Crystal; Space group; System; Method; Remark; Result; measured
Ga4InP3As2; R3m, no. 160; +2% (10-10) biaxial strain; PBEsol; -; "hole effective mass mh* harmonically averaged over directions 0.107 m₀; strain energy per atom 7.930 meV atom⁻¹; direction-averaged in-plane stress σip (positive for tension) 2.894 GPa"; -
WSiGeO6; P2, no. 3; -; MACE-MPA-0 (machine-learned potential); "doubtful: it relaxed to a cell whose proportions differ from the given one's by over 8%; without LO-TO splitting"; highest phonon wavenumber at q = 0 (without LO–TO splitting) 935 cm-1; -
AsSb3SeTe5; Cm, no. 8; -; PBE+D3(BJ); -; "density 6.570 g/cm^3; average distance from each atom to its closest neighbor 2.803 Å; a-axis length 14.95 Å; lattice constant b 4.124 Å; unit-cell edge length c 9.510 Å; cell angle beta (conventional cell) 93.83 deg"; -
V2O5 (vanadium(V) oxide); -; nanosheet; PBEsol+U; -; conduction band minimum below the vacuum level 6.73 eV; -
Zr2Zn; I4/mmm; -; PBEsol; -; "density 6.959 g/cm^3; average distance from each atom to its closest neighbor 2.886 Å; a-axis length 3.257 Å; unit-cell edge length c 11.15 Å; mean bond length between the Zn site and its 12 nearest neighbours 3.010 Å"; a = 3.3, c = 11.26 Å (MoSi2 type)
SnTiS3Se; P3m1, no. 156; -; PBE+D3(BJ); -; formation energy -0.89 eV/atom; -
CdB2TiO6; R-3; -; MACE-MPA-0 (machine-learned potential); -; lowest zone-center optical phonon frequency (negative if imaginary) 133.6 cm-1; -
fcc nickel; -; -; PBEsol; -; bulk modulus B 227 GPa; bulk modulus = 176 GPa (fcc, commercial purity)